Calculated properties

The band of the N-C stretch of CH3 bonded to N (mixed with the C-C stretch of CH3 bonded to C; one mode per cell) at the reacting site after the step (O)2Hf(NEtMe)2* + H2O → (O)2Hf(NEtMe)(OH)* + HNEtMe (earlier: Hf(NEtMe)4 binds at O-H and loses NEtMe as HNEtMe, then the grafted group loses NEtMe as HNEtMe to another O-H) on amorphous SiO₂ with a surface OH density of 4.1 nm⁻² (A_cell = 1.5 nm²) was studied in r2SCAN+rVV10 (remark: one small patch, and a learned potential made the glass; the product may have lower forms), where its mean length of the stretching bonds equals 1.456 Å, its Cartesian force constant between the bond's two atoms (along the bond) equals 19.5 eV/Å² and its share of the named motion in the band equals 28 %.